Calculated properties

[r2SCAN] SnMgCu2Te4 (I-42m): electronic contribution to the dielectric constant from r2SCAN = 11.78
[r2SCAN] Rb6CdO4 (P63mc): electronic contribution to the dielectric constant from r2SCAN = 3.40
[r2SCAN] orthorhombic BeSiN2: electronic contribution to the dielectric constant from r2SCAN = 4.27
[r2SCAN] Cd4MgS5 (I-4): electronic contribution to the dielectric constant from r2SCAN = 5.04
[r2SCAN] CsAs3O8 (C2/c): electronic contribution to the dielectric constant from r2SCAN = 3.04
[r2SCAN] Cu2CdGeTeS3 (Cm): electronic contribution to the dielectric constant from r2SCAN = 9.58
[r2SCAN] PbSrO2 (C2/c): electronic contribution to the dielectric constant from r2SCAN = 5.37
[r2SCAN] Cd2ZnS3 (Imm2): electronic contribution to the dielectric constant from r2SCAN = 5.50